ordered PdPtSi0.5Ge1.5 (Pm) was studied in LAK (remark: doubtful: it includes the strain energy of another functional's geometry), where its mixing enthalpy with respect to Pmc21 PdPtGe2 and Pmc21 PdPtSi2 equals 8.904 meV per atom.
ordered PdPtSi1.5Ge0.5 (Pm) was studied in LAK (remark: doubtful: it includes the strain energy of another functional's geometry), where its mixing enthalpy with respect to Pmc21 PdPtGe2 and Pmc21 PdPtSi2 equals 3.474 meV per atom.